Simulation summary

atomic F adsorbed on α-cristobalite SiO2(101) with 4.9 Si-CH3 per nm² (coverage 0.61 per nm²) was studied in ωB97M-V//r²SCAN+rVV10 (remark: not checked against measurements; at best metastable, as a reacted form is lower in r2SCAN+rVV10; a bond of the surface opens), where its adsorption energy (negative if bound) equals -0.60 eV and its adsorption energy (against half a free F2 molecule) equals 0.22 eV.